[r²SCAN] cubic Rh7Al (No. 225), V_Rh^× (next to 12 Rh), 32-atom simulation cell: average outward displacement of the defect's nearest neighbors = -0.009 Å, max. displacement of host atoms = 0.009 Å
[r²SCAN] trigonal Sc3Ir3Ge2Si (No. 157), Sc_Ir^×, 27-atom simulation cell: average outward displacement of the defect's nearest neighbors = 0.066 Å, max. displacement of host atoms = 0.321 Å
[r²SCAN] trigonal Nb6C5N (No. 162), N_C^× (site 3 of 3), 36-atom simulation cell: average outward displacement of the defect's nearest neighbors = 0.010 Å, max. displacement of host atoms = 0.028 Å
[r²SCAN] orthorhombic Sr2Rh5Zn5 (No. 47), V_Sr^× (next to 12 Rh and 6 Zn), 24-atom simulation cell: average outward displacement of the defect's nearest neighbors = -0.088 Å, max. displacement of host atoms = 0.580 Å